Computed values

Within PBEsol, a (010) film of TiRu3Al2 (about 13 Å thick ({110} on the underlying cubic axes), with Ga for the outermost Al) is found to have a work function of 4.7 eV.